DFT results

We ran optB88-vdW on Hf_Zr in ZrTe₃ (space group P2₁/m) (1 in 8) (remark: doubtful) and found that its density of electronic states g(E) within roughly 0.4 eV on either side of the Fermi level is 0.308 states/eV per atom. When Bi_Sb (3-fold site) in BaSb₃ (space group C2/m) (1 in 24) is calculated with r2SCAN+SOC, the density of electronic states g(E) within roughly 0.4 eV on either side of the Fermi level is 0.169 states/eV per atom. When Ge substituting for As (next to 3 Hf and 3 Y) in Y5Hf3As8 (space group R-3m) (1 in 16) is calculated with LDA, the density of electronic states g(E) within roughly 0.4 eV on either side of the Fermi level is 0.296 states/eV per atom. We ran r2SCAN+D3(BJ) on Hf₃TaS₇Se (space group P3m1) and found that its density of electronic states g(E) within roughly 0.4 eV on either side of the Fermi level is 0.224 states/eV per atom. We ran r2SCAN+rVV10 on CrMo₂C₂ (space group C2/m) and found that its density of electronic states g(E) within roughly 0.4 eV on either side of the Fermi level is 0.524 states/eV per atom, its DOS spin polarization near EF is 0.36 % and its largest single-site spin moment (m_max) is 2.093 μ_B. When Mn_Fe in FeCo₃Ni (space group R3m) (1 in 7) is calculated with r2SCAN, the density of electronic states g(E) within roughly 0.4 eV on either side of the Fermi level is 0.807 states/eV per atom, the DOS spin polarization near EF is -67.95 %, the total magnetization of the cell is 63.96 μ_B and the largest single-site spin moment (m_max) is 3.422 μ_B. We ran r2SCAN on Fe_Al (site 2 of 7) in MoAl₄ (space group Cm) (1 in 24) and found that its density of electronic states g(E) within roughly 0.4 eV on either side of the Fermi level is 0.330 states/eV per atom, its DOS spin polarization near EF is 10.43 %, its total magnetization of the cell is 3.512 μ_B and its largest single-site spin moment (m_max) is 3.060 μ_B. When Ni substituting for Pd (site 3 of 3) in Pd5Au2Cu (space group Pbam) (1 in 20) is calculated with r2SCAN, the density of electronic states g(E) within roughly 0.4 eV on either side of the Fermi level is 0.891 states/eV per atom, the DOS spin polarization near EF is -6.52 % and the largest single-site spin moment (m_max) is 1.232 μ_B. When Mg₂Sc₃Ni₃ (space group P6₃/mcm) is calculated with HSE12s, the density of electronic states g(E) within roughly 0.4 eV on either side of the Fermi level is 0.626 states/eV per atom. We ran HSE06 on S substituting for Cl (site 2 of 2) in Na2AgPbCl6 (space group R3) (1 in 24) and found that its density of electronic states g(E) within roughly 0.4 eV on either side of the Fermi level is 0.195 states/eV per atom. When FeCo₄Ir₇ (space group P2/m) is calculated with HSEsol, the density of electronic states g(E) within roughly 0.4 eV on either side of the Fermi level is 0.558 states/eV per atom, the DOS spin polarization near EF is 10.64 %, the largest single-site spin moment (m_max) is 3.528 μ_B and the ΔH_mix relative to Fe₅Ir₇ (Cmmm) and Co₅Ir₇ (Cmmm) is -34.59 meV/atom. When Sr2Pd4InAs3 (space group C222) is calculated with r2SCAN+rVV10, the density of electronic states g(E) within roughly 0.4 eV on either side of the Fermi level is 0.513 states/eV per atom.